Computed values

| Crystal | Method | Minimum Lu–F interatomic distance [Å] | Minimum Na–F interatomic distance [Å] | Minimum K–F interatomic distance [Å] |
|---|---|---|---|---|
| elpasolite K₂NaLuF₆ | r²SCAN | 2.11 | 2.21 | 3.06 |